First-principles data

Formula  Space group  Functional  Shear modulus [GPa]  Modulus of elasticity [GPa]  Poisson coefficient  Density [g/cm^3]  Bulk modulus of elasticity [GPa]  Universal anisotropy index A^U
monoclinic BaBi2Mo4O16  No. 15  DFT (r2SCAN)  26.5  66.5  0.25  5.93  43.4  0.29
tetragonal Nb5V2  No. 139  DFT (r2SCAN)  32.4  90.6  0.40  7.91  146  1.2
orthorhombic SrCuSn2  No. 63  DFT (r2SCAN)  28.9  73.7  0.28  6.33  53.3  0.37
Ni2GeSi  P21/m  DFT (r2SCAN)  79.0  204  0.29  7.18  161  1.6
C14 Ti2Ni3Si  -  DFT (r2SCAN)  108  275  0.27  6.71  197  0.16
triclinic BaSrLaBiO6  No. 2  DFT (r2SCAN)  50.6  133  0.31  6.73  116  0.27
rhombohedral Sr2Rh3Sn  No. 166  DFT (r2SCAN)  42.7  112  0.31  8.11  99.3  0.39
tetragonal Ba2AgZn  No. 123  DFT (r2SCAN)  13.4  33.8  0.27  5.47  24.1  0.04
orthorhombic MnFeCo2  No. 44  DFT (r2SCAN)  106  265  0.24  8.06  173  0.57
hexagonal SrRh6Sn3As  No. 187  DFT (r2SCAN)  67.1  176  0.31  9.67  155  0.22
hexagonal BaAlGe  No. 194  DFT (r2SCAN)  37.9  90.2  0.19  4.61  47.2  0.12
MnRhTaO6  P42nm  r2SCAN+U  102  270  0.32  7.62  245  2.4
tetragonal MgTiPdIn  No. 99  DFT (r2SCAN)  40.0  104  0.30  6.70  86.0  0.55
triclinic TiV5  No. 2  DFT (r2SCAN)  56.3  149  0.33  5.99  142  0.40
tetragonal ScRh4ZnGa2  No. 123  DFT (r2SCAN)  90.2  234  0.30  9.78  194  0.03
orthorhombic MnPdS4  No. 74  DFT (r2SCAN)  27.3  69.4  0.27  4.13  50.3  0.45